## B$_{7}$MoSc$_{3}$ (Cmcm, #63)
DFT (r2SCAN) results
Mo-site V$_{zz}$: 12.9 ×10²¹ V/m²
η$_{Q}$(Mo): 0.34
unsigned quadrupole coupling constant (QCC) of Mo: 6.85 MHz
highest nuclear quadrupole resonance frequency of molybdenum: 2.01 MHz

## Gd$_{3}$In$_{5}$O$_{12}$ (Ia$\bar{3}$d, #230)
DFT (r2SCAN) results
Gd-site V$_{zz}$: -6.47 ×10²¹ V/m²
η$_{Q}$(Gd): 0.89
unsigned quadrupole coupling constant (QCC) of Gd: 199 MHz
highest nuclear quadrupole resonance frequency of gadolinium: 112 MHz
O-site V$_{zz}$: 4.74 ×10²¹ V/m²
η$_{Q}$(O): 0.69

## MnPt9Zn2 (P4/mmm)
DFT (r2SCAN) results
Mn-site V$_{zz}$: -0.43 ×10²¹ V/m²
η$_{Q}$(Mn): 0.00
unsigned quadrupole coupling constant (QCC) of Mn: 3.39 MHz
highest nuclear quadrupole resonance frequency of manganese: 1.02 MHz
Zn-site V$_{zz}$: 0.00 ×10²¹ V/m²

## Fe$_{2}$Ni$_{3}$ (C2/m, #12)
DFT (r2SCAN) results
Fe-site V$_{zz}$: -1.23 ×10²¹ V/m²
η$_{Q}$(Fe): 0.09

## Al$_{4}$Ba$_{2}$In$_{3}$Mg (P$\bar{4}$m2, #115)
DFT (r2SCAN) results
Ba-site V$_{zz}$: 3.93 ×10²¹ V/m²
η$_{Q}$(Ba): 0.76
unsigned quadrupole coupling constant (QCC) of Ba: 22.4 MHz
highest nuclear quadrupole resonance frequency of barium: 12.2 MHz
Mg-site V$_{zz}$: -1.41 ×10²¹ V/m²
η$_{Q}$(Mg): 0.00

## Co$_{3}$CrZr$_{2}$ (R$\bar{3}$m, #166)
DFT (r2SCAN) results
Zr-site V$_{zz}$: 1.35 ×10²¹ V/m²
η$_{Q}$(Zr): 0.00
unsigned quadrupole coupling constant (QCC) of Zr: 5.74 MHz
highest nuclear quadrupole resonance frequency of zirconium: 1.72 MHz
Cr-site V$_{zz}$: -3.05 ×10²¹ V/m²
η$_{Q}$(Cr): 0.00

## LaNa$_{3}$Sc$_{2}$Te$_{6}$ (C2/m, #12)
r2SCAN+rVV10 results
La-site V$_{zz}$: 1.91 ×10²¹ V/m²
η$_{Q}$(La): 0.10
unsigned quadrupole coupling constant (QCC) of La: 9.54 MHz
highest nuclear quadrupole resonance frequency of lanthanum: 2.04 MHz
Sc-site V$_{zz}$: -0.26 ×10²¹ V/m²
η$_{Q}$(Sc): 0.09

## CoErSi (Pnma, #62)
DFT (r2SCAN) results
Co-site V$_{zz}$: 4.87 ×10²¹ V/m²
η$_{Q}$(Co): 0.93
unsigned quadrupole coupling constant (QCC) of Co: 49.5 MHz
highest nuclear quadrupole resonance frequency of cobalt: 9.61 MHz
Si-site V$_{zz}$: 1.49 ×10²¹ V/m²
η$_{Q}$(Si): 0.54